Formula & Space group & Method & V/N [A^3/atom] \\
\hline
orthorhombic GeV$_2$O$_7$ & No. 65 & r²SCAN+rVV10 & 11 \\